DFT results

[DFT (PBEsol)] AsTeS (C2/m): lowest ω_opt(Γ) (< 0 if imaginary) = -29.93 cm⁻¹
[DFT (PBEsol)] Zr₂ScMg (P4mm): lowest ω_opt(Γ) (< 0 if imaginary) = 93.72 cm⁻¹, 300 K lattice-scattering resistivity in the basal plane = 75.11 μΩ cm, phonon-induced electrical resistivity in the c direction at room temperature = 122.0 μΩ cm, λ_ep = 0.827, mean free path of electrons at room temperature = 2.112 nm